First-principles data

## amorphous InGaZnO4 with a low mass density of 5.24 g cm⁻³, O atom (bonded to 1 In and 3 Zn; 3.08 Å from the defect) at an O vacancy (charge 0; the missing O was bonded to 1 In, 1 Ga and 1 Zn; nearest metals Ga at 1.4 Å, Zn at 1.8 Å, In at 2.2 Å, Zn at 3.0 Å and In at 3.5 Å)
r²SCAN results
remark: not checked against measurements; a learned potential made the glass; with the core hole its sign may differ
initial-state ΔBE(O 1s) vs. the O mean in the defect-free film: 0.16 eV
ΔE_B(O 1s, initial state) with respect to the same site in the defect-free cell: -0.10 eV